Calculated properties

With GGA-PBEsol, we obtain for Pd3Se4 (P-1) a cell parameter a of 3.842 Å, a b of 6.343 Å and a lattice parameter c of 6.498 Å.